[r2SCAN meta-GGA] K2Na2ZrS3Se in Cm: mean first-shell distance at the K site = 3.825 Å
[r2SCAN meta-GGA] K5InO4 in P2/m: mean first-shell distance at the K site = 2.804 Å
[DFT (PBEsol)] NaLiK2S2 in C2: mean first-shell distance at the K site = 3.083 Å